{"formula": "KRuO3", "sg": "Pm-3m, No. 221", "xc": "BLYP", "average DOS within approximately ±0.4 eV of the Fermi level [states/eV per atom]": 0.755}
{"formula": "LaYCo2Bi4", "sg": "P4/nmm, No. 129", "case": "superlattice with 2/2 periodicity", "xc": "DFT-PBEsol", "average DOS within approximately ±0.4 eV of the Fermi level [states/eV per atom]": 0.651, "spin polarization near the Fermi level [%]": -12.29, "largest single-site spin moment (m_max) [μ_B]": 0.894}
{"formula": "IrPtAl2", "sg": "R-3m, No. 166", "case": "superlattice with 4/4 periodicity", "xc": "DFT (LDA)", "average DOS within approximately ±0.4 eV of the Fermi level [states/eV per atom]": 0.364}
{"formula": "YLu", "sg": "P-6m2, No. 187", "case": "superlattice with 1/1 periodicity", "xc": "r2SCAN-L", "average DOS within approximately ±0.4 eV of the Fermi level [states/eV per atom]": 1.629}
{"formula": "LaFeGe", "sg": "P4/nmm, No. 129", "xc": "DFT-r2SCAN", "average DOS within approximately ±0.4 eV of the Fermi level [states/eV per atom]": 0.831, "modulus of rigidity (Hill average) [GPa]": 35.16, "VRH Young's modulus [GPa]": 89.21, "elastic stiffness c11 [GPa]": 158.6, "elastic stiffness c12 [GPa]": 62.50, "elastic stiffness c13 [GPa]": 35.35}
{"formula": "Sc2Mn2CoAl", "sg": "C2/m, No. 12", "xc": "DFT-r2SCAN", "average DOS within approximately ±0.4 eV of the Fermi level [states/eV per atom]": 0.940, "spin polarization near the Fermi level [%]": -23.61, "largest single-site spin moment (m_max) [μ_B]": 2.547}
{"formula": "GdAlGa", "sg": "P6/mmm, No. 191", "case": "superlattice with 1/1 periodicity", "xc": "DFT-r2SCAN", "average DOS within approximately ±0.4 eV of the Fermi level [states/eV per atom]": 0.437, "spin polarization near the Fermi level [%]": -14.02, "largest single-site spin moment (m_max) [μ_B]": 6.870}
{"formula": "Hf2GaC", "sg": "R-3m, No. 166", "xc": "r2SCAN+SOC", "average DOS within approximately ±0.4 eV of the Fermi level [states/eV per atom]": 0.270}
{"formula": "Ni2GaSnAl", "sg": "P2/c, No. 13", "case": "superlattice with 2/2 periodicity", "xc": "DFT-PBEsol", "average DOS within approximately ±0.4 eV of the Fermi level [states/eV per atom]": 0.256}
{"formula": "MgCu2SnSe4", "sg": "P-42m", "xc": "DFT-PBEsol", "average DOS within approximately ±0.4 eV of the Fermi level [states/eV per atom]": 0.233}
{"formula": "Au2AgIn", "sg": "Pmmn", "xc": "vdW-DF2", "average DOS within approximately ±0.4 eV of the Fermi level [states/eV per atom]": 0.308}
{"formula": "Zr3Ta3Al2", "sg": "R32, No. 155", "xc": "DFT-HSE06", "average DOS within approximately ±0.4 eV of the Fermi level [states/eV per atom]": 0.905}
{"formula": "AlAg", "sg": "P-3m1, No. 164", "case": "superlattice with 2/2 periodicity", "xc": "DFT-HSE06", "average DOS within approximately ±0.4 eV of the Fermi level [states/eV per atom]": 0.226, "modulus of rigidity (Hill average) [GPa]": 28.00, "VRH Young's modulus [GPa]": 75.73, "Poisson's ratio νH in the Hill approximation": 0.352, "longitudinal wave velocity of the polycrystalline aggregate [km s⁻¹]": 4.316, "vt (polycrystal) [km s⁻¹]": 2.060}
{"formula": "TaRuSi", "sg": "P-6m2, No. 187", "xc": "DFT-r2SCAN", "average DOS within approximately ±0.4 eV of the Fermi level [states/eV per atom]": 0.511}
{"formula": "Rh6CoNi", "sg": "P4/mmm, No. 123", "case": "superlattice with 1/1 periodicity", "xc": "DFT-PBEsol", "remark": "doubtful", "average DOS within approximately ±0.4 eV of the Fermi level [states/eV per atom]": 1.478}
{"formula": "CaC2-type YC2", "xc": "DFT-PBEsol", "average DOS within approximately ±0.4 eV of the Fermi level [states/eV per atom]": 0.253}
{"formula": "Cu2GeS3", "sg": "Imm2, No. 44", "xc": "DFT (LDA)", "average DOS within approximately ±0.4 eV of the Fermi level [states/eV per atom]": 0.138}
{"formula": "Heusler FeCo2Ge", "sg": "Fm-3m", "xc": "PBEsol+SOC", "average DOS within approximately ±0.4 eV of the Fermi level [states/eV per atom]": 1.124, "largest single-site spin moment (m_max) [μ_B]": 2.796, "max. abs. orbital moment on a single atom [μ_B]": 0.071}
{"formula": "Ta4V2FeRu", "sg": "P4/mmm, No. 123", "case": "superlattice with 2/2 periodicity", "xc": "DFT-PBEsol", "average DOS within approximately ±0.4 eV of the Fermi level [states/eV per atom]": 0.714, "spin polarization near the Fermi level [%]": 5.11, "largest single-site spin moment (m_max) [μ_B]": 0.573, "uniaxial magnetocrystalline anisotropy constant Ku (positive for easy axis) [MJ/m³]": -0.442, "atomic orbital magnetic moment (most magnetic element) [μ_B]": 0.024}
{"formula": "Hf4Os2Al3In3", "sg": "P-3m1, No. 164", "case": "superlattice with 2/2 periodicity", "xc": "MS0", "average DOS within approximately ±0.4 eV of the Fermi level [states/eV per atom]": 0.620}
{"formula": "FeNiZn4Cd2", "sg": "P4/mmm, No. 123", "xc": "PBEsol+SOC", "average DOS within approximately ±0.4 eV of the Fermi level [states/eV per atom]": 0.498, "largest single-site spin moment (m_max) [μ_B]": 2.219, "max. abs. orbital moment on a single atom [μ_B]": 0.086}
{"formula": "ReMoB2", "sg": "P2/c, No. 13", "case": "superlattice with 2/2 periodicity", "xc": "DFT-PBEsol", "average DOS within approximately ±0.4 eV of the Fermi level [states/eV per atom]": 0.503}
{"formula": "BaAuSi", "sg": "P-6m2, No. 187", "xc": "DFT-HSE06", "average DOS within approximately ±0.4 eV of the Fermi level [states/eV per atom]": 0.559}
{"formula": "BaRh3Pb2", "sg": "P6/mmm, No. 191", "xc": "DFT-r2SCAN", "average DOS within approximately ±0.4 eV of the Fermi level [states/eV per atom]": 0.456}
{"formula": "Hf2NiCu3AlGa", "sg": "P3m1", "case": "3 + 3 superlattice", "xc": "DFT-PBEsol", "average DOS within approximately ±0.4 eV of the Fermi level [states/eV per atom]": 0.442}
{"formula": "Co2PtNi3", "sg": "Amm2, No. 38", "xc": "DFT (LDA)", "average DOS within approximately ±0.4 eV of the Fermi level [states/eV per atom]": 1.261, "spin polarization near the Fermi level [%]": -61.24, "largest single-site spin moment (m_max) [μ_B]": 1.711}
{"formula": "Sr2Mg4CuAu", "sg": "C2/m, No. 12", "case": "superlattice with 2/2 periodicity", "xc": "DFT-PBEsol", "average DOS within approximately ±0.4 eV of the Fermi level [states/eV per atom]": 0.555}
{"formula": "CrP", "sg": "P63/mmc, No. 194", "xc": "r2SCAN+rVV10", "average DOS within approximately ±0.4 eV of the Fermi level [states/eV per atom]": 0.535}
{"formula": "Ir3Rh3Sn2", "sg": "R-3m, No. 166", "case": "superlattice with 2/2 periodicity", "xc": "DFT-PBEsol", "average DOS within approximately ±0.4 eV of the Fermi level [states/eV per atom]": 1.033}
{"formula": "Nb4Ru2Co3Pt3", "sg": "R-3m, No. 166", "case": "superlattice with 2/2 periodicity", "xc": "DFT-r2SCAN", "average DOS within approximately ±0.4 eV of the Fermi level [states/eV per atom]": 1.038, "spin polarization near the Fermi level [%]": -8.43, "largest single-site spin moment (m_max) [μ_B]": 1.712}
{"formula": "ZrMnZn3Cu", "sg": "R3m, No. 160", "xc": "DFT-PBEsol", "average DOS within approximately ±0.4 eV of the Fermi level [states/eV per atom]": 0.611, "spin polarization near the Fermi level [%]": -82.30, "largest single-site spin moment (m_max) [μ_B]": 2.811}
{"formula": "Cu3Ru3Ir2", "sg": "P-6m2", "case": "1 + 1 superlattice", "xc": "DFT-r2SCAN", "average DOS within approximately ±0.4 eV of the Fermi level [states/eV per atom]": 1.173}